When rhombohedral YBi$_{2}$ScO$_{6}$ in R3 is calculated with DFT-r2SCAN (remark: signs depend on the cell's orientation), the ions' part of the Pockels coefficient (r33) is -11.7 pm/V, the ions' part of the Pockels coefficient (r13) is -9.95 pm/V, the ions' part of the Pockels coefficient (r51) is -9.13 pm/V, the ions' part of the Pockels coefficient (r22) is -4.52 pm/V, the ions' part of the Pockels coefficient (r41) is -1.10 pm/V and the ions' part of the Pockels coefficient (r11) is -0.82 pm/V.
We ran DFT-r2SCAN on Na2MgGeO4 in Pc (remark: signs depend on the cell's orientation) and found that its ions' part of the Pockels coefficient (r11) is -0.96 pm/V, its ions' part of the Pockels coefficient (r31) is 0.55 pm/V, its ions' part of the Pockels coefficient (r53) is 0.45 pm/V, its ions' part of the Pockels coefficient (r62) is 0.40 pm/V, its ions' part of the Pockels coefficient (r21) is 0.39 pm/V and its ions' part of the Pockels coefficient (r51) is 0.13 pm/V.